Simulation summary

With r²SCAN on HSE06 geometries, we obtain for Ga on the N site in gallium nitride (charge +1, spin 3/2, about C3v symmetry, nucleus: Ga with 3 N at 1.92 Å and 1 Ga at 2.34 Å, 2.34 Å from the atom with the most spin) a ⁶⁹Ga quadrupole coupling constant of 36.1 MHz and a ∫(ρ↑ − ρ↓) dV over the atom's Voronoi cell of 0.176 electrons.